Simulation summary

Within PBE+D3, GaBAsSb in R3m, rhombohedral is found to have a polycrystalline transverse sound velocity of 3.225 km s⁻¹ and a θD from the mean sound velocity of 384.7 K.

rock salt titanium(III) nitride in Fm3̄m, cubic ((001) plane strained biaxially by -0.75%) was studied in GGA-PBEsol, where its density of electronic states g(E) within roughly 0.2 eV on either side of the Fermi level equals 0.397 states/eV per atom, its average vF equals 7.394 10⁵ m/s, its E_strain equals 2.277 meV atom⁻¹ and its mean in-plane stress σ∥ (positive = tensile) equals -5.372 GPa.

Within GGA-PBE, BCT-zinc monoxide is found to have a relative energy vs. the wurtzite polymorph of 23.08 meV atom⁻¹.

GaAl2As3 in Imm2 (+3% biaxial strain in the (001) plane, other dimensions held) was studied in GGA-PBEsol (remark: doubtful), where its E_strain equals 19.38 meV atom⁻¹.

A 2D slab of Sn₂GeMgO₄ (uniaxial strain of +1.6% parallel to the shortest primitive vector) was studied in GGA-PBE, where its hole effective mass (harmonic mean over directions) equals 3.946 m_e.

Within HSEsol, tetragonal rutile tin(IV) oxide is found to have a calculated minimum direct band gap of 2.632 eV. Experiment gives it a band gap of 3.6 eV (bulk).

rutile cobaltous fluoride was studied in GGA-PBE (remark: not the ground state), where its min. optical phonon freq. at Γ (imag. as negative) equals 78.98 cm⁻¹.

Within GGA-PBEsol, Ti₄CrMoN₆ in C2/m, monoclinic (+2.4% axial strain in the [100] direction) is found to have a density of electronic states g(E) within roughly 0.4 eV on either side of the Fermi level of 0.462 states/eV per atom, a spin polarisation of the electronic states near the Fermi level of 6.12 %, a maximum spin magnetic moment on a single atom of 1.841 μ_B, an E_strain of 6.136 meV atom⁻¹ and a uniaxial stress (tension positive) of 8.672 GPa.

Within PET-OMat-S (machine-learned potential), CdSn₂O₅ in Cmcm, orthorhombic ((001) plane strained biaxially by -3%) is found to have a volume of 14.2 Å3/atom.

lead metastannate in Amm2, orthorhombic ((010) plane strained biaxially by +0.75%) was studied in DFT-LDA, where its min. optical phonon freq. at Γ (imag. as negative) equals -70.66 cm⁻¹.

Within r2SCAN meta-GGA, Sn₃Ge₂C₉ in R3m, rhombohedral is found to have a density of electronic states g(E) within roughly 0.4 eV on either side of the Fermi level of 0.109 states/eV per atom.

Within RPBE, Li₆CdCl₈ in Fm3̄m, cubic (remark: doubtful) is found to have a hole effective mass (harmonic mean over directions) of 1.832 m_e.